| formula | space group | system | functional | result |
|---|---|---|---|---|
| C2N4O4Te3 | C2/c | +1% strain applied along the [100] axis | HSE06+D3 | theoretical smallest direct gap 1.320 eV |
| C10H16N4O4 | P2_1/c | under 2 GPa | rVV10 | theoretical smallest direct gap 3.034 eV |
| C4Cl4S3 | P-1 | - | HSE06+D3(BJ) | theoretical smallest direct gap 3.163 eV; hole mass (harmonic mean over directions) 3.864 m_e |
| AsAt3 | R-3 | - | r2SCAN+D3(BJ) | theoretical smallest direct gap 1.799 eV |
| Bi4ScY3O12 | Pm | - | PBEsol | theoretical smallest direct gap 2.194 eV |
| Mg4Pb2SSe5 | P3m1 | using the Pb2Cd4SSe5 cell parameters | HSE06 | theoretical smallest direct gap 1.950 eV |
| C7H4Br2O | P2_1 | - | HISS | theoretical smallest direct gap 4.072 eV |
| B8N2AsP3Sb2 | C2 | - | PBEsol | theoretical smallest direct gap 1.014 eV |